Q: What does r²SCAN give for the (110) surface of MgRh2Al in P4/mmm (8.5 Å film)?
A: The surface energy per unit area is 2.06 J/m^2.

Task: estimate the PET-MAD-S 1.6 (machine-learned potential) result for Y3Te2Se(110) in I4/mmm, tetragonal (film 8.9 angstroms in thickness).
Answer: surface energy per unit area 0.40 J/m^2